Calculated properties

orthorhombic Rb2CuTaS4 in Fddd, #70 by r2SCAN+rVV10 -> electron DOS effective mass 4.8 mₑ, effective density of states at the conduction band edge at 300 K 2.7e+20 per cm³, gap to the next-higher conduction band 0.00 eV, valence-band hole effective mass 2.9 mₑ, m_dh* 8.1 mₑ, VB effective density of states at 300 K 5.8e+20 per cm³
cubic NbMnFeSi in F-43m, #216 by r2SCAN -> electron DOS effective mass 0.63 mₑ, effective density of states at the conduction band edge at 300 K 1.2e+19 per cm³, gap to the next-higher conduction band 0.70 eV, valence-band hole effective mass 0.89 mₑ, m_dh* 1.8 mₑ, VB effective density of states at 300 K 6.1e+19 per cm³
monoclinic SrGe2O3S2 in P21/c, #14 by r2SCAN -> electron DOS effective mass 0.39 mₑ, effective density of states at the conduction band edge at 300 K 6.1e+18 per cm³, gap to the next-higher conduction band 1.02 eV, valence-band hole effective mass 5.5 mₑ, m_dh* 7.4 mₑ, VB effective density of states at 300 K 5.1e+20 per cm³
cubic Ni3B7O13Cl boracite by r2SCAN+U -> electron DOS effective mass 41 mₑ, effective density of states at the conduction band edge at 300 K 6.5e+21 per cm³, energy distance to the next-lowest conduction band with the same spin orientation 0.00 eV, valence-band hole effective mass 9.8 mₑ, m_dh* 14 mₑ, VB effective density of states at 300 K 1.4e+21 per cm³